Simulation summary

The (100) surface of NbMoAs4 [C2/m] (4.2 Å film) was studied in DFT (PBE), where its density of states N(E) averaged over approximately EF ± 0.2 eV equals 1.044 states/eV per atom. The (110) face of B1 InN (9.8 Å film) was studied in DFT (PBE), where its density of states N(E) averaged over approximately EF ± 0.2 eV equals 0.152 states/eV per atom. BeZrB [P-6m2, no. 187] was studied in DFT (r2SCAN), where its density of states N(E) averaged over approximately EF ± 0.2 eV equals 0.344 states/eV per atom and its average Fermi velocity equals 6.409 10⁵ m/s. Within rev-vdW-DF2, L12 LuPd3 is found to have a density of states N(E) averaged over approximately EF ± 0.2 eV of 0.561 states/eV per atom and an average Fermi velocity of 4.182 10⁵ m/s. Within DFT (PBE), the (11-20) face of TaWC [P3m1, no. 156] (4.6 Å film) is found to have a density of states N(E) averaged over approximately EF ± 0.2 eV of 0.789 states/eV per atom. The (001) face of ZrAs2 [Pnma, no. 62] (18.2 Å film) was studied in DFT-LDA (remark: doubtful), where its density of states N(E) averaged over approximately EF ± 0.2 eV equals 0.093 states/eV per atom. Within rev-vdW-DF2, a nanosheet of ordered MnPS1.5Te1.5 [Cm, no. 8] (1 layer) is found to have a density of states N(E) averaged over approximately EF ± 0.2 eV of 0.350 states/eV per atom, an electron spin polarization in an energy window around EF of 43.43 % and a largest local spin magnetic moment μ_spin of 3.966 μB. Within DFT-LDA, alpha-NiS is found to have a density of states N(E) averaged over approximately EF ± 0.2 eV of 0.619 states/eV per atom and an average Fermi velocity of 3.625 10⁵ m/s. Within DFT (PBEsol), the (001) face of CrNb2CN2 [Immm, no. 71] (13.8 Å film) is found to have a density of states N(E) averaged over approximately EF ± 0.2 eV of 0.475 states/eV per atom, an electron spin polarization in an energy window around EF of 14.08 % and a largest local spin magnetic moment μ_spin of 1.931 μB. The (001) face of rock-salt TiC [Fm-3m, no. 225] (8.6 Å film) was studied in r2SCAN+rVV10, where its density of states N(E) averaged over approximately EF ± 0.2 eV equals 0.142 states/eV per atom. The (11-20) face of ScCu2N2Cl [P-6m2, no. 187] (6.3 Å film) was studied in DFT (PBEsol), where its density of states N(E) averaged over approximately EF ± 0.2 eV equals 0.745 states/eV per atom. Within DFT (PBE), the (10-10) face of PdNi [R-3m, no. 166] (3.9 Å film) is found to have a density of states N(E) averaged over approximately EF ± 0.2 eV of 1.734 states/eV per atom, an electron spin polarization in an energy window around EF of -71.85 % and a largest local spin magnetic moment μ_spin of 0.922 μB. Within RPBE, B2 AlRu is found to have a density of states N(E) averaged over approximately EF ± 0.2 eV of 0.809 states/eV per atom and an average Fermi velocity of 5.470 10⁵ m/s. The (001) surface of CoFe [P2/c] (5.7 Å film) was studied in DFT (r2SCAN), where its density of states N(E) averaged over approximately EF ± 0.2 eV equals 0.633 states/eV per atom, its electron spin polarization in an energy window around EF equals -60.36 % and its largest local spin magnetic moment μ_spin equals 3.041 μB. The (010) face of W2Mo [Fmmm, no. 69] (4.5 Å film) was studied in DFT (PBEsol), where its density of states N(E) averaged over approximately EF ± 0.2 eV equals 0.971 states/eV per atom. A nanosheet of NbSTe [R3m, no. 160] (2 layers) was studied in rSCAN (remark: doubtful: the k-mesh, or the interpolation on it, may be too coarse), where its density of states N(E) averaged over approximately EF ± 0.2 eV equals 1.048 states/eV per atom. Within DFT (PBE), the (101) face of CoSn2 [I4/mcm, no. 140] (8.2 Å film) is found to have a density of states N(E) averaged over approximately EF ± 0.2 eV of 0.698 states/eV per atom. The (100) face of Ni5Ag2 [C2/m, no. 12] (5.1 Å film) was studied in DFT (PBE), where its density of states N(E) averaged over approximately EF ± 0.2 eV equals 1.228 states/eV per atom, its electron spin polarization in an energy window around EF equals -68.90 % and its largest local spin magnetic moment μ_spin equals 0.705 μB. Ge3C [P-4m2, no. 115] was studied in DFT (PBE) (remark: doubtful), where its density of states N(E) averaged over approximately EF ± 0.2 eV equals 0.066 states/eV per atom. The (001) face of ordered W0.5Mo0.5 [P21/m, no. 11] (10.4 Å film) was studied in DFT (PBE), where its density of states N(E) averaged over approximately EF ± 0.2 eV equals 0.747 states/eV per atom. The (100) face of orthorhombic Co2Si (7.2 Å film) was studied in DFT (r2SCAN), where its density of states N(E) averaged over approximately EF ± 0.2 eV equals 0.736 states/eV per atom, its electron spin polarization in an energy window around EF equals -41.94 % and its largest local spin magnetic moment μ_spin equals 1.916 μB. Within DFT (PBE), the (001) face of CoP [Pnma, no. 62] (8.2 Å film) is found to have a density of states N(E) averaged over approximately EF ± 0.2 eV of 0.369 states/eV per atom. Au [I4/mmm] was studied in DFT (r2SCAN), where its density of states N(E) averaged over approximately EF ± 0.2 eV equals 0.265 states/eV per atom and its average Fermi velocity equals 14.69 10⁵ m/s. ZrTa2C3 [Immm] was studied in DFT (PBE), where its density of states N(E) averaged over approximately EF ± 0.2 eV equals 0.294 states/eV per atom.